{"formula": "K2Ag4S3", "sg": "C2/m", "case": "conduction electrons", "xc": "HSE06 with spin–orbit coupling", "Seebeck coefficient (1e+18 cm⁻³ doping, 300 K) [μV K⁻¹]": -360, "Seebeck coefficient (1e+19 cm⁻³ doping, 300 K) [μV K⁻¹]": -176, "Seebeck coefficient (1e+20 cm⁻³ doping, 300 K) [μV K⁻¹]": -55}
{"formula": "NASICON-type AgZr2(PO4)3", "case": "free holes", "xc": "HSE06 with spin–orbit coupling", "maximum PF/τ at 300 K [×10¹⁰ W/(m K² s)]": 10, "maximum PF/τ at 600 K [×10¹⁰ W/(m K² s)]": 14, "maximum PF/τ at 900 K [×10¹⁰ W/(m K² s)]": 13}
{"formula": "In2Se2S", "sg": "I41md", "case": "holes", "xc": "HSE06 with spin–orbit coupling", "maximum S²σ/τ at 300 K for abs(S) ≥ 100 μV/K [×10¹⁰ W/(m K² s)]": 14}
{"formula": "Na3P3O6N3H3·H2O", "sg": "C2", "case": "conduction electrons", "xc": "HSE06 with spin–orbit coupling", "Seebeck coefficient (1e+18 cm⁻³ doping, 600 K) [μV K⁻¹]": -500, "Seebeck coefficient (1e+19 cm⁻³ doping, 600 K) [μV K⁻¹]": -304, "Seebeck coefficient (1e+20 cm⁻³ doping, 600 K) [μV K⁻¹]": -129}
{"formula": "YBO3", "sg": "Cmcm", "case": "free holes", "xc": "HSE06 with spin–orbit coupling", "Seebeck coefficient (1e+18 cm⁻³ doping, 600 K) [μV K⁻¹]": 772, "Seebeck coefficient (1e+19 cm⁻³ doping, 600 K) [μV K⁻¹]": 574, "Seebeck coefficient (1e+20 cm⁻³ doping, 600 K) [μV K⁻¹]": 376, "Seebeck coefficient (1e+21 cm⁻³ doping, 600 K) [μV K⁻¹]": 179}
{"formula": "MoO3", "sg": "R3c", "case": "free holes", "xc": "HSE06 with spin–orbit coupling", "Seebeck coefficient (1e+18 cm⁻³ doping, 900 K) [μV K⁻¹]": 881, "Seebeck coefficient (1e+19 cm⁻³ doping, 900 K) [μV K⁻¹]": 683, "Seebeck coefficient (1e+20 cm⁻³ doping, 900 K) [μV K⁻¹]": 485, "Seebeck coefficient (1e+21 cm⁻³ doping, 900 K) [μV K⁻¹]": 286}
{"formula": "AgMgGaF6", "sg": "P-31c", "xc": "DFT (r2SCAN)", "enthalpy of formation [eV per atom]": -2.8}
{"formula": "CuSn2As3", "sg": "Cc", "xc": "r²SCAN+rVV10", "√⟨u²⟩ per Cartesian component for Cu at 0 K [angstrom]": 0.049, "√⟨u²⟩ per Cartesian component for Sn at 0 K [angstrom]": 0.039, "√⟨u²⟩ per Cartesian component for As at 0 K [angstrom]": 0.043}